| Crystal | Space group | System | Method | Result |
|---|---|---|---|---|
| cubic MoCu2 | Fd-3m | constrained to the MoNi2 lattice | PBEsol | density of states within about 0.2 eV of the Fermi level 0.785 states/eV per atom; Drude plasma energy (mean over directions) 4.420 eV |
| CoSi2 | I4/mcm | at 3 GPa | optB88-vdW | density of states within about 0.2 eV of the Fermi level 0.345 states/eV per atom |